First-principles data

zinc-blende GaN in F-43m was studied in AFQMC, where its cohesive energy per atom equals 4.576 eV atom⁻¹. When GaN (P63mc) is measured, the cohesive energy is 901 kJ/mol (heats of formation).